{"compound": "Ca3Hf2O7", "space_group": "Cmc21", "method": "DFT-r2SCAN", "mass per unit volume [g/cm³]": 6.13, "decomposition energy (negative if stable) [meV per atom]": 20, "crystal binding energy relative to isolated atoms [eV atom⁻¹]": 6.80}
{"compound": "LiMg₁₄Ni₄TcO₂₀", "space_group": "P2₁/m, No. 11", "method": "r2SCAN+U", "mass per unit volume [g/cm³]": 4.47, "decomposition energy (negative if stable) [meV per atom]": 37}
{"compound": "CsScPt₃", "space_group": "P3̄m1, No. 164", "method": "r2SCAN+rVV10", "mass per unit volume [g/cm³]": 7.07, "decomposition energy (negative if stable) [meV per atom]": 94, "crystal binding energy relative to isolated atoms [eV atom⁻¹]": 5.47, "density of states at the Fermi level [per eV per atom]": 0.78}
{"compound": "BiCu₁₆Zn₇AlSi₇Te₃₂", "space_group": "Cm, No. 8", "method": "HSEsol", "mass per unit volume [g/cm³]": 5.87, "decomposition energy (negative if stable) [meV per atom]": 22}
{"compound": "VAl₁₂", "space_group": "P6₃/m, No. 176", "method": "DFT-r2SCAN", "mass per unit volume [g/cm³]": 3.04, "decomposition energy (negative if stable) [meV per atom]": 85, "crystal binding energy relative to isolated atoms [eV atom⁻¹]": 3.69, "density of states at the Fermi level [per eV per atom]": 0.42}
{"compound": "V₅N₆", "space_group": "P6₃/mcm, No. 193", "method": "r2SCAN-L", "mass per unit volume [g/cm³]": 5.71, "density of states at the Fermi level [per eV per atom]": 0.29}
{"compound": "VMoC", "space_group": "P2₁/c, No. 14", "method": "DFT-r2SCAN", "mass per unit volume [g/cm³]": 7.57, "decomposition energy (negative if stable) [meV per atom]": 61, "crystal binding energy relative to isolated atoms [eV atom⁻¹]": 6.34, "density of states at the Fermi level [per eV per atom]": 0.57}
{"compound": "BaSrW₂O₈", "space_group": "I4̄, No. 82", "method": "DFT-r2SCAN", "mass per unit volume [g/cm³]": 6.33, "decomposition energy (negative if stable) [meV per atom]": 10, "crystal binding energy relative to isolated atoms [eV atom⁻¹]": 6.41}